Simulation summary

Q: What does DFT (PBE) give for LaPd2Ge2 (I4/mmm) (at 2 GPa)?
A: The lattice constant a is 4.380 Å, the lattice constant c is 10.14 Å, the density is 8.480 g/cm³, the mean distance to the nearest neighbour is 2.686 Å, the shortest distance from La to its first shell of neighbours is 3.341 Å and the longest distance from La to its first shell of neighbours is 3.351 Å.
Experimentally, LaPd2Ge2 (CeAl2Ga2 type, I4/mmm) at ambient pressure has a = 4.338, c = 10.063 Å.

Q: What does SevenNet-l3i5 (machine-learned potential) give for PbSnZr₂O₆ (No. 123)?
A: The formation energy is -2.32 eV/atom.

Q: What does DFT (PBE) give for ordered InP₀.₅As₀.₅ (No. 156)?
A: The elastic constant C44 is 22.49 GPa, the Poisson's ratio (Hill average) is 0.282, the Vickers hardness (empirical estimate) is 4.068 GPa, the longitudinal speed of sound in a polycrystal is 4.225 km/s, the transverse speed of sound in a polycrystal is 2.328 km/s and the elastic Debye temperature is 254.3 K.

Task: estimate the DFT (PBEsol) result for ordered W₀.₇₅Mo₀.₂₅O₃ (No. 75) (remark: doubtful).
Answer: mean electron effective mass 0.23 m_e

Q: What does PET-OMAD-S (machine-learned potential) give for Ga₃V₃N₈ (No. 174)?
A: The elastic constant C44 is 34.64 GPa.

Task: estimate the DFT (PBEsol) result for Cd3ZnSe4 (Cm) (+2% biaxial strain in the (010) plane).
Answer: longest distance from Cd to its first shell of neighbours 2.686 Å and strain normal to the (010) plane -2.010 %

Task: estimate the DFT (PBEsol) result for Nb₄V₂C₃N₃ (No. 156) ((11-20) plane strained biaxially by +3%, remaining dimensions unchanged).
Answer: density of states within about 0.4 eV of the Fermi level 0.534 states/eV per atom, energy relative to the unstrained cell 36.74 meV/atom and mean in-plane stress, positive in tension 17.44 GPa

Task: estimate the hybrid DFT (HSE06) result for W₃ReSe₈ (No. 187) ([11-20] axis strained uniaxially by +1.6%).
Answer: calculated band gap 0.00 eV